1. V2PdS6 (C2/m): r²SCAN+D3(BJ) mean bond length between the S site and its 3 nearest neighbours 2.358 Å
2. Sn3V2S10 (C2/m): r²SCAN+D3(BJ) mean bond length between the S site and its 3 nearest neighbours 2.493 Å
3. SnNb2S6 (C2/m): r²SCAN+rVV10 mean bond length between the S site and its 3 nearest neighbours 2.512 Å
4. Pd2GeS6 (C2/m): r²SCAN+D3(BJ) mean bond length between the S site and its 3 nearest neighbours 2.385 Å